Relaxed structures from a DFT study of B on Al's site next to interstitial N in AlN (P63mc)

They can include metastable forms, forms that only their symmetry keeps from distorting, and reference structures, such as a clean host or a free molecule. Many lattices were held, and may come from another functional. Learned potentials proposed many of the starting structures, and made any amorphous part.

A supercell with the defect (35 Al, 1 B and 37 N atoms, charge +1, net moment 2 μB), relaxed in r2SCAN:
73
Lattice="-7.7678 -2.6908 -4.9789 7.7678 2.6908 -4.9789 4.6607 -8.0725 4.9789" pbc="T T T"
N 1.553 -0.203 -8.294
N -1.547 -0.912 -8.05
N 1.554 -1.347 -7.727
Al -0.191 -1.963 -7.354
N -1.568 -4.477 -5.551
N 1.555 -4.482 -5.561
N 4.668 -4.488 -5.569
N 4.661 0.899 -5.568
N -3.149 -1.776 -5.548
N -0.05 -1.815 -5.506
N 3.143 -1.815 -5.507
Al 1.548 -0.883 -5.07
Al 1.572 -6.278 -4.97
Al 4.699 -6.266 -4.961
Al -3.127 -3.58 -4.976
Al 6.218 1.799 -4.982
Al -0.002 -3.617 -4.942
Al 3.114 -3.618 -4.946
Al -1.596 -0.885 -4.948
Al 4.683 -0.88 -4.946
N -4.627 -6.357 -3.075
N -1.539 -6.277 -3.065
N 1.609 -6.286 -3.071
N -3.125 -3.601 -3.069
N 0.012 -3.597 -3.057
N 3.118 -3.603 -3.06
N 6.206 -3.574 -3.089
N 7.742 -0.965 -3.074
N -1.615 -0.906 -3.059
N 1.542 -0.878 -3.132
N 4.659 -0.881 -3.055
N 4.825 -6.275 -3.013
N 7.6 -6.269 -3.012
Al -3.069 -7.235 -2.499
Al 0.027 -7.174 -2.499
Al 3.176 -7.185 -2.481
B 6.215 -6.883 -2.47
Al -1.536 -4.482 -2.478
Al 1.568 -4.496 -2.467
Al 4.686 -4.461 -2.47
Al 7.746 -4.451 -2.477
Al -3.184 -1.802 -2.474
Al -0.026 -1.791 -2.524
Al 3.1 -1.794 -2.523
Al 6.185 -1.822 -2.472
Al 9.323 -1.825 -2.481
Al 4.62 0.917 -2.488
Al -4.473 -4.662 -2.373
N 6.217 -7.148 -0.852
N -1.552 -9.787 -0.706
N 0.008 -7.166 -0.591
N 3.111 -7.183 -0.597
N -1.551 -4.468 -0.586
N 1.559 -4.483 -0.572
N 4.667 -4.463 -0.587
N 7.774 -4.456 -0.588
N 10.907 -4.473 -0.57
N 0.011 -1.777 -0.597
N 3.084 -1.779 -0.596
Al 1.549 -0.802 -0.231
Al 4.667 -6.275 -0.077
Al 7.761 -6.264 -0.075
Al -0.042 -8.943 0.017
Al -1.548 -6.266 -0.007
Al 1.562 -6.28 0.001
Al 0.009 -3.584 0.002
Al 3.107 -3.585 0.004
Al 6.217 -3.58 0.018
N 4.666 -6.307 1.825
N 7.762 -6.265 1.827
N 1.553 -6.304 1.903
Al 6.218 -7.148 2.408
Al 3.114 -7.18 2.49

A supercell with the defect (35 Al, 1 B and 37 N atoms, charge +1, net moment 2 μB), relaxed in HSE06:
73
Lattice="-7.7678 -2.6908 -4.9789 7.7678 2.6908 -4.9789 4.6607 -8.0725 4.9789" pbc="T T T"
N 1.553 -0.202 -8.285
N -1.548 -0.912 -8.05
N 1.554 -1.339 -7.731
Al -0.196 -1.965 -7.353
N -1.568 -4.476 -5.551
N 1.555 -4.482 -5.56
N 4.668 -4.489 -5.568
N 4.66 0.899 -5.568
N -3.15 -1.775 -5.547
N -0.05 -1.814 -5.506
N 3.142 -1.815 -5.506
Al 1.548 -0.882 -5.07
Al 1.572 -6.278 -4.97
Al 4.701 -6.267 -4.958
Al -3.126 -3.579 -4.977
Al 6.216 1.799 -4.983
Al -0.001 -3.616 -4.942
Al 3.114 -3.618 -4.946
Al -1.596 -0.885 -4.948
Al 4.682 -0.88 -4.946
N -4.627 -6.357 -3.074
N -1.538 -6.277 -3.064
N 1.61 -6.286 -3.071
N -3.125 -3.601 -3.07
N 0.013 -3.597 -3.057
N 3.118 -3.604 -3.06
N 6.206 -3.574 -3.089
N 7.742 -0.965 -3.074
N -1.616 -0.906 -3.059
N 1.542 -0.878 -3.131
N 4.659 -0.88 -3.054
N 4.831 -6.276 -3.01
N 7.594 -6.27 -3.009
Al -3.069 -7.236 -2.499
Al 0.028 -7.174 -2.499
Al 3.179 -7.184 -2.482
B 6.214 -6.883 -2.469
Al -1.535 -4.482 -2.478
Al 1.568 -4.496 -2.467
Al 4.687 -4.463 -2.47
Al 7.745 -4.452 -2.477
Al -3.187 -1.801 -2.474
Al -0.027 -1.791 -2.526
Al 3.101 -1.795 -2.525
Al 6.185 -1.822 -2.473
Al 9.323 -1.826 -2.481
Al 4.618 0.918 -2.488
Al -4.469 -4.664 -2.372
N 6.216 -7.147 -0.858
N -1.553 -9.788 -0.706
N 0.008 -7.167 -0.591
N 3.111 -7.182 -0.598
N -1.552 -4.468 -0.586
N 1.559 -4.483 -0.572
N 4.668 -4.462 -0.586
N 7.774 -4.455 -0.587
N 10.908 -4.472 -0.568
N 0.011 -1.777 -0.597
N 3.084 -1.779 -0.596
Al 1.549 -0.804 -0.24
Al 4.668 -6.275 -0.079
Al 7.76 -6.263 -0.078
Al -0.044 -8.944 0.02
Al -1.548 -6.266 -0.008
Al 1.562 -6.28 0.001
Al 0.009 -3.584 0.001
Al 3.107 -3.586 0.003
Al 6.217 -3.579 0.018
N 4.666 -6.307 1.824
N 7.761 -6.265 1.826
N 1.553 -6.305 1.904
Al 6.218 -7.146 2.409
Al 3.115 -7.18 2.49

A supercell with the defect (35 Al, 1 B and 37 N atoms, charge +1, net moment 2 μB), relaxed in PBEsol:
73
Lattice="-7.7678 -2.6908 -4.9789 7.7678 2.6908 -4.9789 4.6607 -8.0725 4.9789" pbc="T T T"
N 1.552 -0.191 -8.285
N -1.549 -0.911 -8.052
N 1.554 -1.342 -7.726
Al -0.195 -1.965 -7.355
N -1.568 -4.476 -5.55
N 1.555 -4.482 -5.562
N 4.668 -4.49 -5.568
N 4.66 0.9 -5.568
N -3.15 -1.774 -5.547
N -0.051 -1.814 -5.504
N 3.144 -1.815 -5.503
Al 1.547 -0.88 -5.08
Al 1.572 -6.278 -4.971
Al 4.7 -6.267 -4.954
Al -3.128 -3.579 -4.979
Al 6.217 1.799 -4.984
Al -0.001 -3.617 -4.942
Al 3.114 -3.62 -4.946
Al -1.597 -0.883 -4.948
Al 4.683 -0.878 -4.945
N -4.627 -6.362 -3.075
N -1.538 -6.277 -3.062
N 1.612 -6.287 -3.071
N -3.125 -3.599 -3.072
N 0.014 -3.596 -3.056
N 3.118 -3.604 -3.059
N 6.206 -3.575 -3.091
N 7.743 -0.969 -3.076
N -1.617 -0.907 -3.057
N 1.541 -0.879 -3.138
N 4.658 -0.879 -3.052
N 4.832 -6.277 -3.008
N 7.593 -6.27 -3.007
Al -3.067 -7.239 -2.499
Al 0.029 -7.174 -2.499
Al 3.181 -7.184 -2.485
B 6.215 -6.885 -2.469
Al -1.537 -4.48 -2.479
Al 1.567 -4.497 -2.467
Al 4.686 -4.461 -2.47
Al 7.746 -4.45 -2.477
Al -3.189 -1.8 -2.476
Al -0.025 -1.789 -2.525
Al 3.097 -1.793 -2.524
Al 6.183 -1.822 -2.472
Al 9.323 -1.827 -2.483
Al 4.619 0.92 -2.487
Al -4.47 -4.665 -2.375
N 6.217 -7.149 -0.866
N -1.552 -9.786 -0.703
N 0.008 -7.167 -0.591
N 3.112 -7.183 -0.599
N -1.552 -4.467 -0.586
N 1.559 -4.484 -0.571
N 4.668 -4.463 -0.585
N 7.773 -4.455 -0.587
N 10.909 -4.471 -0.568
N 0.011 -1.777 -0.597
N 3.083 -1.78 -0.596
Al 1.549 -0.804 -0.219
Al 4.67 -6.277 -0.081
Al 7.758 -6.265 -0.079
Al -0.043 -8.943 0.024
Al -1.548 -6.265 -0.01
Al 1.563 -6.28 0
Al 0.009 -3.583 0
Al 3.107 -3.585 0.003
Al 6.217 -3.579 0.019
N 4.666 -6.31 1.822
N 7.76 -6.264 1.825
N 1.554 -6.307 1.904
Al 6.219 -7.151 2.408
Al 3.116 -7.18 2.492

A supercell with the defect (35 Al, 1 B and 37 N atoms, charge +1, net moment 2 μB), relaxed in RPBE:
73
Lattice="-7.7678 -2.6908 -4.9789 7.7678 2.6908 -4.9789 4.6607 -8.0725 4.9789" pbc="T T T"
N 1.552 -0.197 -8.29
N -1.549 -0.91 -8.052
N 1.554 -1.351 -7.725
Al -0.198 -1.966 -7.354
N 1.555 -4.481 -5.562
N 4.667 -4.489 -5.568
N 4.66 0.9 -5.568
N -1.569 -4.476 -5.55
N -3.15 -1.774 -5.546
N -0.052 -1.813 -5.502
N 3.144 -1.814 -5.502
Al 1.547 -0.88 -5.077
Al 1.572 -6.277 -4.971
Al 4.699 -6.267 -4.955
Al -3.128 -3.578 -4.979
Al 6.217 1.799 -4.984
Al -0.001 -3.617 -4.941
Al 3.114 -3.619 -4.946
Al -1.598 -0.882 -4.947
Al 4.684 -0.877 -4.944
N -4.626 -6.363 -3.076
N -1.538 -6.277 -3.062
N 1.611 -6.286 -3.071
N -3.124 -3.598 -3.072
N 0.014 -3.596 -3.055
N 3.117 -3.604 -3.058
N 6.205 -3.575 -3.091
N 7.742 -0.97 -3.076
N -1.617 -0.906 -3.056
N 1.541 -0.879 -3.136
N 4.658 -0.878 -3.051
N 4.828 -6.277 -3.009
N 7.596 -6.27 -3.008
Al -3.066 -7.239 -2.499
Al 0.029 -7.174 -2.499
Al 3.179 -7.183 -2.485
B 6.215 -6.886 -2.468
Al -1.537 -4.479 -2.479
Al 1.567 -4.497 -2.466
Al 4.685 -4.461 -2.47
Al 7.746 -4.449 -2.478
Al -3.188 -1.8 -2.476
Al -0.026 -1.789 -2.525
Al 3.097 -1.794 -2.524
Al 6.183 -1.823 -2.472
Al 9.324 -1.827 -2.483
Al 4.619 0.921 -2.487
Al -4.466 -4.666 -2.373
N 6.217 -7.15 -0.86
N -1.552 -9.784 -0.706
N 0.009 -7.166 -0.591
N 3.112 -7.182 -0.599
N -1.552 -4.467 -0.586
N 1.559 -4.483 -0.571
N 4.669 -4.463 -0.585
N 7.774 -4.454 -0.587
N 10.909 -4.471 -0.568
N 0.01 -1.778 -0.596
N 3.084 -1.781 -0.595
Al 1.549 -0.804 -0.226
Al 4.67 -6.277 -0.08
Al 7.758 -6.265 -0.079
Al -0.043 -8.943 0.023
Al -1.548 -6.265 -0.011
Al 1.563 -6.28 0
Al 0.009 -3.583 -0.001
Al 3.108 -3.585 0.002
Al 6.217 -3.579 0.019
N 4.666 -6.31 1.822
N 7.761 -6.263 1.824
N 1.554 -6.307 1.904
Al 6.22 -7.15 2.407
Al 3.116 -7.18 2.492
